Computed values

compound & symmetry & method & result \\
\hline
La$_2$CuAu$_3$ & Fmmm & r2SCAN & mean La Bader volume 21.9 Å^3; mean Cu Bader volume 17.6 Å^3; mean Au Bader volume 26.5 Å^3 \\
MnPtCu$_4$ & C2/m & r2SCAN & mean Mn Bader volume 10.8 Å^3; mean Pt Bader volume 18.5 Å^3; mean Cu Bader volume 11.8 Å^3 \\
Ba$_3$Fe$_2$IrO$_9$ & P6$_3$mc & r2SCAN+U & mean Ba Bader volume 21.7 Å^3; mean Fe Bader volume 7.6 Å^3; mean Ir Bader volume 10.3 Å^3; mean O Bader volume 12.5 Å^3 \\
Sc$_3$CoNi & Pmmn & r2SCAN & mean Sc Bader volume 12.6 Å^3; mean Co Bader volume 25.4 Å^3; mean Ni Bader volume 25.3 Å^3 \\
C$_6$H$_{12}$N$_5$NaO$_5$ & P-1 & r2SCAN+rVV10 & mean Na Bader volume 8.4 Å^3; mean C Bader volume 9.5 Å^3; mean O Bader volume 18.3 Å^3; mean N Bader volume 12.9 Å^3; mean H Bader volume 3.2 Å^3 \\
SrScPt$_2$ & R-3m & r2SCAN & mean Sr Bader volume 19.4 Å^3; mean Sc Bader volume 11.6 Å^3; mean Pt Bader volume 31.9 Å^3 \\
ScCu2Au & Pmmn & r2SCAN & mean Sc Bader volume 10.2 Å^3; mean Cu Bader volume 14.3 Å^3; mean Au Bader volume 22.0 Å^3 \\
NiAuSn & Pnma & r2SCAN & mean Ni Bader volume 12.0 Å^3; mean Au Bader volume 22.5 Å^3; mean Sn Bader volume 18.2 Å^3 \\
AcBi$_3$S$_6$ & P2$_1$/m & r2SCAN+rVV10 & mean Bi Bader volume 22.6 Å^3; mean Ac Bader volume 23.6 Å^3; mean S Bader volume 29.1 Å^3 \\
MgCo$_3$B$_2$ & P6$_4$22 & r2SCAN & mean Mg Bader volume 5.3 Å^3; mean Co Bader volume 12.4 Å^3; mean B Bader volume 8.3 Å^3 \\
BaAu & Cmcm & r2SCAN & mean Ba Bader volume 30.0 Å^3; mean Au Bader volume 37.5 Å^3 \\
Nb$_3$Ir$_2$Pt & P4/mmm & r2SCAN & mean Nb Bader volume 12.9 Å^3; mean Ir Bader volume 18.8 Å^3; mean Pt Bader volume 19.5 Å^3 \\
Ag15AuIn4 & P4/mmm & r2SCAN & mean Ag Bader volume 18.0 Å^3; mean Au Bader volume 20.2 Å^3; mean In Bader volume 18.4 Å^3 \\
C15H13Cl3EuN3O & P-1 & r2SCAN+rVV10 & mean N Bader volume 13.5 Å^3; mean H Bader volume 5.4 Å^3; mean Eu Bader volume 16.0 Å^3; mean C Bader volume 10.2 Å^3; mean O Bader volume 16.4 Å^3; mean Cl Bader volume 32.2 Å^3 \\
Sr$_6$In$_5$Al & Cmmm & r2SCAN & mean Sr Bader volume 21.8 Å^3; mean In Bader volume 44.4 Å^3; mean Al Bader volume 42.2 Å^3 \\
SrAgScSe$_2$S & Cmcm & r2SCAN & mean Ag Bader volume 18.9 Å^3; mean Sr Bader volume 19.1 Å^3; mean Sc Bader volume 11.1 Å^3; mean Se Bader volume 31.9 Å^3; mean S Bader volume 25.6 Å^3 \\
CaLa2HfO6 & R3 & r2SCAN & mean Ca Bader volume 11.3 Å^3; mean La Bader volume 19.3 Å^3; mean Hf Bader volume 10.0 Å^3; mean O Bader volume 14.7 Å^3 \\
Fe$_2$Rh$_4$Ir$_3$ & C2/m & r2SCAN & mean Fe Bader volume 9.6 Å^3; mean Rh Bader volume 14.0 Å^3; mean Ir Bader volume 15.8 Å^3 \\
Mg$_7$FeSi$_4$O$_{16}$ & P-1 & r2SCAN+U & mean Mg Bader volume 4.7 Å^3; mean Fe Bader volume 9.8 Å^3; mean Si Bader volume 2.8 Å^3; mean O Bader volume 14.8 Å^3 \\
BaAgInBi$_2$ & I-4m2 & r2SCAN+rVV10 & mean Ba Bader volume 30.3 Å^3; mean Ag Bader volume 24.1 Å^3; mean In Bader volume 25.3 Å^3; mean Bi Bader volume 38.4 Å^3 \\
OsAg3I2F6 & C2/m & r2SCAN & mean Ag Bader volume 23.2 Å^3; mean Os Bader volume 10.6 Å^3; mean I Bader volume 39.0 Å^3; mean F Bader volume 15.0 Å^3 \\
Cs3Bi2P3S12 & P21/c & r2SCAN+rVV10 & mean Cs Bader volume 37.8 Å^3; mean Bi Bader volume 21.9 Å^3; mean P Bader volume 10.0 Å^3; mean S Bader volume 31.3 Å^3 \\
Mn$_2$Se$_3$S & P-3m1 & r2SCAN+rVV10 & mean Mn Bader volume 9.9 Å^3; mean Se Bader volume 26.0 Å^3; mean S Bader volume 23.7 Å^3 \\
Fe$_2$IrAl & F-43m & r2SCAN & mean Fe Bader volume 11.4 Å^3; mean Ir Bader volume 23.3 Å^3; mean Al Bader volume 5.1 Å^3 \\
Sc$_4$Ni$_5$Al & P4/mmm & r2SCAN & mean Sc Bader volume 10.7 Å^3; mean Ni Bader volume 19.5 Å^3; mean Al Bader volume 8.2 Å^3 \\
Ba$_3$Sr$_3$ZnIn$_2$ & P-62m & r2SCAN & mean Ba Bader volume 37.2 Å^3; mean Sr Bader volume 28.1 Å^3; mean Zn Bader volume 50.4 Å^3; mean In Bader volume 66.8 Å^3 \\
UGeCl$_6$ & R-3 & r2SCAN+U & mean U Bader volume 19.2 Å^3; mean Ge Bader volume 16.4 Å^3; mean Cl Bader volume 31.7 Å^3 \\
SrMgBi$_2$ & I4/mmm & r2SCAN+rVV10 & mean Sr Bader volume 21.5 Å^3; mean Mg Bader volume 7.9 Å^3; mean Bi Bader volume 48.4 Å^3 \\
Y$_3$Zn$_4$Ga$_4$ & Immm & r2SCAN & mean Y Bader volume 16.3 Å^3; mean Zn Bader volume 17.3 Å^3; mean Ga Bader volume 22.2 Å^3 \\
TmMn$_{12}$ & I-4m2 & r2SCAN & mean Tm Bader volume 16.4 Å^3; mean Mn Bader volume 15.7 Å^3 \\
LaY$_5$Al$_3$ & P-62m & r2SCAN & mean La Bader volume 27.9 Å^3; mean Y Bader volume 20.2 Å^3; mean Al Bader volume 38.9 Å^3 \\
SrRuO4Cl & P-1 & r2SCAN & mean Sr Bader volume 17.3 Å^3; mean Ru Bader volume 12.4 Å^3; mean Cl Bader volume 33.0 Å^3; mean O Bader volume 17.1 Å^3 \\